First-principles data

## ZrPdCuSn (F-43m)
hybrid DFT (HSE06) results
remark: without LO-TO splitting
top zone-centre optical mode: 173 cm⁻¹

## BaHgO2 (P63/mmc)
DFT-PBEsol results
remark: without LO-TO splitting
top zone-centre optical mode: 704 cm⁻¹